Crystal, Symmetry, Case, Method, Valence band maximum below the vacuum level [eV]
RhNbO4, P2/c, "(010) surface, 11.4 Å film", BEEF-vdW, 6.79